Simulation summary

Calculations on AgCa2NaBr6 [R3] with PBEsol yield a cell volume per atom of 29.4 Å^3/atom.